According to optB88-vdW on rev-vdW-DF2 geometries, an ordered monolayer of the carboxylic acid C12H24O2 (R-COOH → RCOO* + ½ H2, R = undecyl) on clean Cu(100) (5.26 molecules per nm², 2 per cell) (remark: not checked against measurements; noisy by about 0.05 eV) has a bare-substrate work function of 4.85 eV.

At the ωB97M(2)//PBE0-D3(BJ) level, the gas-phase reaction [Ca(NEt2)2]2 → 2 Ca(NEt2)2 (remark: not checked against measurements) shows a heat of dissociation at 298 K of 235.1 kJ mol⁻¹.